Fe3MoO6 (Pna21)
functional: r2SCAN+U
net magnetization: 0.00 μ_B/atom

monoclinic FeAuSi₂ (No. 9)
functional: r²SCAN
atomic volume: 13.7 Å³ per atom

orthorhombic NaSrCaF₅ (No. 19)
functional: r²SCAN
atomic volume: 14.0 Å³ per atom

orthorhombic CoPdGe (No. 63), double counting: fixed, kelvin: 600
functional: PBEsol+DMFT at 600 K with a fixed double counting, paramagnetic
DMFT bandgap Eg in the PM phase: 0.0 eV
DMFT quasiparticle mass enhancement m*/mb: 2.30
coefficient of the T-linear electronic heat capacity per formula unit in DMFT: 22.0 mJ/(mol K²)
largest PM-state long-lived site magnetic moment along one axis calculated with DMFT: 0.70 Bohr magnetons
largest unscreened (instantaneous) local moment along one axis within DMFT: 1.53 Bohr magnetons

orthorhombic germanium disulfide (GeS₂) (No. 63)
functional: HSE06
computed energy band gap: 0.00 eV
measured: GeS2 (amorphous, glass): optical gap 3.2 eV (approximate)

monoclinic Tl₃ScO₃ (No. 12)
functional: r²SCAN
computed energy band gap: 1.33 eV

orthorhombic thulium(III) sulfide (Tm₂S₃) (No. 71)
functional: r²SCAN
remark: 4f levels left out
computed minimum direct band gap: 2.45 eV

tetragonal ZnIn₂SnSb₄ (No. 123)
functional: r2SCAN+rVV10
theoretical density: 7.01 g cm⁻³
energy above the lowest-energy combination of other phases: 198 meV/atom
E_coh: 2.65 eV/atom
total density of states (TDOS) at EF: 0.55 per eV per atom